Compound; System; Method; Remark; ΔE of passivation with H₂ and O₂ molecular references at EF = E_midgap(Si), negative = exothermic [eV]; Passivation reaction energy (negative if exothermic) from H2O (Fermi level at mid-gap of Si) [eV]
an O vacancy with added H and OH near the interface of SiO2 on Si(001) (model 2); 0.8 Å into the Si from interface 1; r2SCAN meta-GGA; "one site in one model; a lower structure may be missing; not checked against measurements"; -3.46; -0.97